* Sn2Ge6S4TeSe3 [No. 8]: hybrid DFT (HSE06) (remark: doubtful: it includes the strain energy of another functional's geometry) E_mix (ref. SnGe3S2Se2 and SnGe3S2Te2, both R3m) 3.265 meV per atom
* Sn2Ge6S4Te3Se [No. 8]: DFT (r2SCAN) (remark: doubtful: it includes the strain energy of another functional's geometry) E_mix (ref. SnGe3S2Se2 and SnGe3S2Te2, both R3m) 1.162 meV per atom